We ran RPBE on rescaled r²SCAN geometries on (111) cleavage of cubic AlIr (#221) (cut between atomic planes 0.86 Å apart, with Al outermost on one side and Ir on the other) (remark: not checked against measurements; may be of another magnetic state) and found that its ideal work of separation to form two surfaces relaxed with (1×1) periodicity is 4.18 J/m², its unrelaxed work of separation (both surfaces combined) is 4.69 J/m² and its ideal cleavage strength (rigid separation, estimated at the opening where the r2SCAN stress peaks) is 29.1 GPa.
We ran PBEsol on rescaled r²SCAN geometries on brittle cleavage along a (111) sheet of Ni solutes occupying Au lattice sites in cubic Au (#225) (3.39 Ni per nm² or 1 per 4 primitive cells of the plane, neutral cell, cut between atomic planes 2.38 Å apart) (remark: not checked against measurements; may be of another magnetic state) and found that its relaxed work of separation W_sep (both surfaces combined) is 2.28 J/m².
When brittle cleavage along a (111) sheet of Ta solutes occupying Rh lattice sites in cubic Rh (#225) (4.0 Ta per nm² or 1 per 4 primitive cells of the plane, neutral cell, cut between atomic planes 2.19 Å apart) is calculated with r²SCAN+rVV10 on r²SCAN geometries (remark: not checked against measurements; r2SCAN probably overstates the clean faces' magnetism), the relaxed work of separation W_sep (both surfaces combined) is 5.62 J/m².
We ran RPBE on rescaled r²SCAN geometries on (100) cleavage of cubic PdCu3 (#221) (L12 structure, cut between atomic planes 1.84 Å apart, with Cu outermost on one side and Cu and Pd on the other) (remark: not checked against measurements) and found that its ideal work of separation to form two surfaces relaxed with (1×1) periodicity is 2.53 J/m², its unrelaxed work of separation (both surfaces combined) is 2.57 J/m² and its ideal cleavage strength (rigid separation, estimated at the opening where the r2SCAN stress peaks) is 18.6 GPa.
When cleavage through a sheet of interstitial H in the (111) plane of Cu (Fm-3m) (2.01 H per nm² or 1 per 9 primitive cells of the plane, neutral cell, cut between atomic planes 2.06 Å apart) is calculated with r2SCAN meta-GGA (remark: not checked against measurements), the relaxed work of separation W_sep (both surfaces combined) is 2.90 J/m².
When brittle cleavage along a (111) sheet of Al solutes occupying Ir lattice sites in cubic Ir (#225) (3.91 Al per nm² or 1 per 4 primitive cells of the plane, neutral cell, cut between atomic planes 2.22 Å apart) is calculated with RPBE on rescaled r²SCAN geometries (remark: not checked against measurements), the relaxed work of separation W_sep (both surfaces combined) is 4.15 J/m².
When (11-20) cleavage of hexagonal Al3Ir (#194) (Na3As-type structure, cut between atomic planes 2.13 Å apart, with Ir and Al outermost on both sides) is calculated with PBEsol on rescaled r²SCAN geometries (remark: not checked against measurements), the ideal work of separation to form two surfaces relaxed with (1×1) periodicity is 2.77 J/m², the unrelaxed work of separation (both surfaces combined) is 3.21 J/m² and the ideal cleavage strength (rigid separation, estimated at the opening where the r2SCAN stress peaks) is 24.2 GPa.
We ran DFT (PBEsol) on brittle cleavage along a (100) sheet of Al solutes occupying Fe lattice sites in cubic Fe (#229) (3.22 Al per nm² or 1 per 4 primitive cells of the plane, neutral cell, cut between atomic planes 1.39 Å apart) (remark: not checked against measurements) and found that its relaxed work of separation W_sep (both surfaces combined) is 5.69 J/m².
We ran r2SCAN meta-GGA on (100) cleavage of cubic CaF2 (#225) (fluorite-type structure, a cut that shares one atomic plane's atoms between the two sides, with F outermost on both sides) (remark: not checked against measurements; may depend on the slab's thickness) and found that its ideal work of separation to form two surfaces relaxed with (1×1) periodicity is 2.08 J/m².
We ran r2SCAN meta-GGA on (100) cleavage of tetragonal Ti2N (#136) (anti-rutile-type structure, cut between atomic planes 0.46 Å apart, with Ti outermost on both sides) (remark: not checked against measurements; r2SCAN probably overstates the clean faces' magnetism) and found that its ideal work of separation to form two surfaces relaxed with (1×1) periodicity is 5.82 J/m², its unrelaxed work of separation (both surfaces combined) is 6.47 J/m², its ideal cleavage strength (rigid separation) is 37.4 GPa, its crack opening at the maximum of the traction–separation curve is 0.6 Å and its rigid separation energy per cut bond is 3.01 eV.
We ran PBEsol on rescaled r²SCAN geometries on (10-11) cleavage of hexagonal TaN (#187) (WC-type structure, cut between atomic planes 1.59 Å apart, with Ta outermost on one side and N on the other) (remark: not checked against measurements) and found that its ideal work of separation to form two surfaces relaxed with (1×1) periodicity is 6.71 J/m², its unrelaxed work of separation (both surfaces combined) is 7.05 J/m² and its ideal cleavage strength (rigid separation, estimated at the opening where the r2SCAN stress peaks) is 61.9 GPa.
When (0001) cleavage of hexagonal ZnS (#186) (wurtzite structure, with a stepped cut in a cell of 7.62 × 7.62 Å at 60°) is calculated with HSE06 on r²SCAN geometries (remark: not checked against measurements; may depend on the slab's thickness), the relaxed work of separation W_sep for the lowest-energy structure found with r2SCAN (both surfaces combined) is 1.392 J/m².
When cleavage on the (101) plane of HfO2 (P21/c) (baddeleyite structure, axes a < b < c, β = 100°, cut between atomic planes 1.10 Å apart, with O outermost on both sides) is calculated with r²SCAN+rVV10 on r²SCAN geometries (remark: not checked against measurements), the ideal work of separation to form two surfaces relaxed with (1×1) periodicity is 4.23 J/m², the unrelaxed work of separation (both surfaces combined) is 5.99 J/m² and the ideal cleavage strength (rigid separation, estimated at the opening where the r2SCAN stress peaks) is 39.9 GPa.
When (211) cleavage of cubic SrF2 (#225) (fluorite-type structure, cut between atomic planes 1.18 Å apart, with Sr and F outermost on both sides) is calculated with r²SCAN+rVV10 on r²SCAN geometries (remark: not checked against measurements; the clean faces are a reconstruction, which may need heat to form), the ideal work of separation to form two surfaces relaxed with (1×1) periodicity is 1.57 J/m².
We ran HSE06 on r²SCAN geometries on (100) cleavage of cubic Ge (#227) (cut between atomic planes 1.42 Å apart, reconstructed in a cell of 8.03 × 8.03 Å) (remark: not checked against measurements) and found that its relaxed work of separation W_sep for the lowest-energy structure found with r2SCAN (both surfaces combined) is 2.05 J/m².
We ran r²SCAN+rVV10 on r²SCAN geometries on (001) cleavage of orthorhombic TiSi (#62) (FeB-type structure, axes b < c < a, cut between atomic planes 1.28 Å apart, with Ti outermost on both sides) (remark: not checked against measurements) and found that its ideal work of separation to form two surfaces relaxed with (1×1) periodicity is 4.48 J/m², its unrelaxed work of separation (both surfaces combined) is 4.87 J/m² and its ideal cleavage strength (rigid separation, estimated at the opening where the r2SCAN stress peaks) is 34.0 GPa.
We ran r²SCAN+rVV10 on r²SCAN geometries on (011) cleavage of orthorhombic SnCu3 (#59) (D0a structure, axes b < c < a, cut between atomic planes 0.61 Å apart, with Cu outermost on both sides) (remark: not checked against measurements) and found that its ideal work of separation to form two surfaces relaxed with (1×1) periodicity is 2.87 J/m², its unrelaxed work of separation (both surfaces combined) is 3.31 J/m² and its ideal cleavage strength (rigid separation, estimated at the opening where the r2SCAN stress peaks) is 18.0 GPa.
When (0001) cleavage of hexagonal AlN (#186) (wurtzite structure, with a stepped cut in a cell of 6.21 × 6.21 Å at 60°) is calculated with r²SCAN+rVV10 on r²SCAN geometries (remark: not checked against measurements; may depend on the slab's thickness), the relaxed work of separation W_sep for the lowest-energy structure found with r2SCAN (both surfaces combined) is 6.41 J/m².
We ran HSE06 on r²SCAN geometries on (100) cleavage of cubic CdSe (#216) (cut between atomic planes 1.53 Å apart, with Se outermost on one side and Cd on the other) (remark: not checked against measurements; may depend on the slab's thickness) and found that its ideal work of separation to form two surfaces relaxed with (1×1) periodicity is 2.82 J/m².
We ran r2SCAN meta-GGA on cleavage on the (100) plane of BaSnO3 (Pm-3m) (cubic perovskite structure, cut between atomic planes 2.07 Å apart, with Ba and O outermost on one side and Sn and O on the other) (remark: not checked against measurements; may depend on the slab's thickness) and found that its ideal work of separation to form two surfaces relaxed with (1×1) periodicity is 2.41 J/m², its unrelaxed work of separation (both surfaces combined) is 2.50 J/m² and its rigid separation energy per cut bond is 0.53 eV.
When (110) cleavage of cubic ZnTe (#216) (cut between atomic planes 2.16 Å apart, with Zn and Te outermost on both sides) is calculated with PBEsol on rescaled r²SCAN geometries (remark: not checked against measurements), the ideal work of separation to form two surfaces relaxed with (1×1) periodicity is 0.677 J/m², the unrelaxed work of separation (both surfaces combined) is 1.292 J/m² and the ideal cleavage strength (rigid separation, estimated at the opening where the r2SCAN stress peaks) is 9.06 GPa.